First-principles data

Task: estimate the rev-vdW-DF2 result for ordered GeS0.5Te0.5 (R3m) (biaxial ε∥ = +0.75%, (0001) plane) (remark: doubtful).
Answer: hole effective mass mh* harmonically averaged over directions 0.155 m_0

Task: estimate the DFT-PBEsol result for AlB2N3 (I-4m2) (biaxial ε∥ = -0.5%, (100) plane) (remark: doubtful).
Answer: hole effective mass mh* harmonically averaged over directions 0.803 m_0